{"compound": "Si: silicon with 1 C, 2 O and 1 H added, and 1 Si removed, structure 6a1e96", "method": "PBEsol", "energy change from the start [eV]": -1.43}